the reaction MoO2I2* → MoO2I* + I* on Mo/Si-terminated tetragonal MoSi2(110) was studied in rev-vdW-DF2 (remark: it probably has a faster way to split), where its Mo-I bond length in the transition state (breaking bond) equals 3.88 Å, its TS imaginary mode frequency with a frozen slab (absolute value) equals 17 cm-1, its net QTAIM charge on the adsorbate in the transition state equals -1.43 e and its change in forward activation energy on including zero-point energy equals 0.00 eV.